DFT results

| compound | space group | case | theory | remark | result |
|---|---|---|---|---|---|
| gaseous Al(CH3CH(CH2)CH3)2(CH2CHCH2) | - | 10 Pa in 100 Pa of N2 | unimolecular rate theory on ωB97M(2)//PBE0-D3(BJ) | the same calculation in ωB97M-V missed its lab check on main-group rates | log10 of the upper-bound overall first-order rate of one-step unimolecular decomposition in s⁻¹ at 100 °C -2.9; log10 of the upper-bound overall first-order rate of one-step unimolecular decomposition in s⁻¹ at 200 °C 0.5; log10 of the upper-bound overall first-order rate of one-step unimolecular decomposition in s⁻¹ at 300 °C 2.8; log10 of the upper-bound overall first-order rate of one-step unimolecular decomposition in s⁻¹ at 400 °C 4.3; conservative (lower-bound) decomposition temperature, total one-step unimolecular rate of 0.01 s⁻¹ 125 °C |
| (111) face of bare copper | - | ordered monolayer of the thiol C12H10S (R-SH → RS* + ½ H2, R = biphenyl-4-yl), 4.55 × 10¹⁴ molecules/cm², 2 per cell | BEEF-vdW on rev-vdW-DF2 geometries | not checked against measurements | work function of the bare surface 4.99 eV |
| β-Si3N4 (0001) with surface densities of 6.0 nm⁻² for NH2 and 6.0 nm⁻² for NH | - | Hf atom (in C9H17HfN2; bonded to 2 N and 5 C, and to N of the surface) of the adsorbed product of the step N-H* + HfCp(NMe2)3 → N-Hf(C5H5)(NMe2)2* + HNMe2, θ = 0.67 nm⁻² | r2SCAN ΔSCF on r2SCAN+rVV10 geometries | not checked against measurements; the product may have lower forms; less sure for a transition metal in a compound | ΔBE(Hf 4f7/2) relative to Hf bonded to 3 N and 5 C in HfCp(NMe2)3(g) -0.67 eV; initial-state part of the Hf 4f7/2 shift (relative to Hf bonded to 3 N and 5 C in gaseous HfCp(NMe2)3) 0.14 eV; final-state (screening) part of the Hf 4f7/2 shift (relative to Hf bonded to 3 N and 5 C in gaseous HfCp(NMe2)3) -0.81 eV |
| α-cristobalite SiO2(101) surface with a single-silanol density of 4.9 nm⁻² | - | reaction O-GaEt2* + H2O → O-GaEt(OH)* + C2H6 (co-reactant's ligand exchange; following O-H* + GaEt3 → O-GaEt2* + C2H6; the grafted Ga is bonded to one O and one OH of the surface), surface supercell of 1.63 nm² | rev-vdW-DF2//r2SCAN+rVV10 | r2SCAN+rVV10 missed its lab check on barriers | activation barrier relative to the adsorbed state 1.10 eV; relative energy of the transition state (zero = separated reactants) 0.31 eV; ΔE‡_rev (adsorbed products) 1.13 eV |
| *Ta(CH3)Cl2 → *TaCl2 + *CH3 on the Al-terminated (110) facet of Al3Ta | - | - | r2SCAN+rVV10//rev-vdW-DF2 | this method puts whole depositions too far uphill | energy change of the surface reaction, each species adsorbed on its own 0.34 eV |
| MoF6 on amorphous HfO2 with 6.7 OH/nm² | - | adsorbed without dissociation, 0.84/nm² | r2SCAN+rVV10 | partly dissociated, with a bond stretched by over 18%; one small patch, and a learned potential made the glass; a bond of the surface opens | adsorption-induced deformation energy of the surface 5.57 eV; deformation energy of the adsorbate 4.49 eV; adsorbate-surface interaction energy relative to the deformed fragments -12.25 eV; E_c^nl contribution to E_ads -0.40 eV |
| Ta_4 on 2D hexagonal BN (monolayer) | - | lowest-energy geometry found, no chemical reaction with the support | rev-vdW-DF2 | the same calculation in r2SCAN+rVV10 missed its lab check | energy gain per atom on clustering of isolated adatoms (positive if clustering is favourable) 4.04 eV; E_detach (one atom to an isolated adatom) 4.57 eV; E/atom above the bulk metal 3.52 eV; E_b = (E_slab + n E_atom − E_cluster/slab)/n 4.74 eV; dissociation energy into adsorbed 2-atom and 2-atom clusters 6.55 eV |
| bare (100) face of TiN | - | reaction Ru(dmbd)(CO)3 → Ru(CO)3* + dmbd* (Ru(dmbd)(CO)3 = tricarbonyl(2,3-dimethylbutadiene)ruthenium) at a full inhibitor layer of butanal (bound by butanal → C4H7O* + ½ H2; 5.6 per nm²), 1.78 nm² slab cell, gas phase at 10 Pa | transition-state theory on optB88-vdW//r2SCAN+rVV10 | not checked against measurements; from a constrained structure, not a true saddle; the inhibitors move aside, over an unknown barrier; with estimated vibrations | log10 of the forward rate constant from the adsorbed state (s⁻¹) at 250 °C -41.9 |
| NEt3 adsorbed on bare Ru(0001) | - | adsorbed without dissociation, 0.99/nm² | r2SCAN+rVV10 | - | adsorption-induced deformation energy of the surface 0.10 eV; deformation energy of the adsorbate 0.28 eV; adsorbate-surface interaction energy relative to the deformed fragments -1.92 eV; E_c^nl contribution to E_ads -0.78 eV |
| Si | - | cobalt at an interstitial site (Co_{i}), μ_tot(q = +1) = 2 μB, μ_tot(q = 0) = 1 μB | DFT (r2SCAN) | the spin is unsure; from an extrapolated curve; such barriers missed their lab check, and real ones can be far lower | height of the crossing point above the initial-state minimum in the configuration coordinate diagram, electron capture at q = +1 0.24 eV |
| InGaZnO4 | P2/m | chromium-for-gallium substitution (CrGa), Ga and Zn ordered in rows, charge +1, spin 1, about Cs symmetry, nucleus: O with 1 Cr at 1.81 Å, 1 Ga at 1.95 Å and 1 Zn at 2.06 Å, 1.81 Å from the atom with the most spin, mean of 2 alike | r2SCAN on HSE06 geometries | - | nuclear quadrupole coupling constant of ¹⁷O 6.01 MHz; Voronoi atomic spin population ρ 0.015 electrons |
| two-atom system of uncharged Hg and Pb in free space | - | energetically most favorable electronic state identified | scalar-relativistic r2SCAN | - | HOMO energy at 0.45 Å -4.51 eV; HOMO energy at 0.5 Å -3.47 eV; HOMO energy at 0.6 Å -2.98 eV; HOMO energy at 0.7 Å -3.76 eV; HOMO energy at 0.8 Å -4.55 eV; HOMO energy at 0.9 Å -5.93 eV |